Simulation summary

Formula & Space group & Case & Method & Remark & Result \\
\hline
InGa₃Se₄Te₄ & P1 & - & PET-MAD-S 1.6+D3(BJ) (machine-learned potential) & - & θD^el 188.3 K \\
cesium strontium fluoride (CsSrF₃) & P4/mbm & neutral missing Sr atom, 30-atom cell & r²SCAN+D4 & - & calculated max. energy gap near EF 5.418 eV; calculated energy of the lowest unoccupied state relative to the highest occupied state 0.000 eV \\
ScB4 & P4/mbm & (100) surface, 6.9 Å film & DFT-HSE06 & doubtful: it includes the strain energy of another functional's geometry & E_surf 2.59 J m-2 \\
Ca₄NBiSe & Cmcm & Sn-for-Bi substitution, 1 in 4 & DFT-PBEsol & doubtful & total magnetic moment per cell 0.216 Bohr magnetons; largest atomic spin magnetic moment 0.061 Bohr magnetons \\
MgBePo2 & P-4m2 & - & DFT-PBEsol & - & compression modulus 40 GPa \\
Y₆In₂NO & Fm-3m & neutral missing O atom, 40-atom cell, from the pure elements & DFT-r2SCAN & - & defect formation enthalpy ΔHf 7.07 eV \\
W3Mo & C2/m & neutral W vacancy (site 2 of 3), 32-atom cell, Mo-rich & DFT-PBEsol & doubtful & defect formation enthalpy ΔHf 3.32 eV \\
KGdTe₂ & R-3m & - & DFT-HSE06 & - & largest atomic spin magnetic moment 7.064 Bohr magnetons \\
Sr₂RuGa & R3m & - & DFT-PBEsol & - & elastic stiffness coefficient c33 23.92 GPa; elastic stiffness coefficient c44 4.05 GPa; Hill-averaged Poisson ratio 0.337 \\
PtSnTe & Pca21 & - & PET-OMAD-S (machine-learned potential) & - & isotropic shear modulus μ (Hill approximation) 44.36 GPa; Young's modulus (Voigt–Reuss–Hill average) 116.2 GPa; Hill-averaged Poisson ratio 0.310; longitudinal sound velocity vl (polycrystalline) 3.884 km/s; transverse acoustic velocity vT in polycrystalline form 2.039 km/s; θD^el 239.1 K \\
α-gallium fluoride & - & neutral missing F atom, 32-atom cell, F-rich & DFT-PBEsol & - & defect formation enthalpy ΔHf 5.39 eV \\
HfCrPt6 & P4/mmm & Nb substituting for Hf, 1 in 4 & DFT-HSE06 & - & average DOS within approximately ±0.4 eV of the Fermi level 0.488 states/eV per atom; spin polarization near the Fermi level 16.58 %; total magnetic moment per cell 13.43 Bohr magnetons; largest atomic spin magnetic moment 3.554 Bohr magnetons \\